Calculations on nitrogen on the oxygen site near the interface of a-SiO2 on a-InGaZnO4 (d = 1.3 Å from interface 1 into a-InGaZnO4, first shell 1 Ga / 2 In) with HSE06 (remark: one site in one model; shallow levels aren't counted; includes a wider rearrangement of the stack; a lower state of another sort isn't counted; a more oxidized form may be more stable) yield a stable charge state q at E_F = E_V (amorphous InGaZnO4) of 5 e and an equilibrium charge state at E_F = E_C in a-InGaZnO4 of -1 e.